Computed values

Calculations on an In atom (bonded to 5 O at 2.08 to 2.20 Å) in a-InGaZnO₄ (cooling rate 270 K/ps) (defect-free, quenched sample 8) with HSE06 on r2SCAN geometries (remark: such values missed their lab check, which had only other elements; a learned potential made the glass) yield a quadrupole coupling C_Q of ¹¹⁵In of 275 MHz.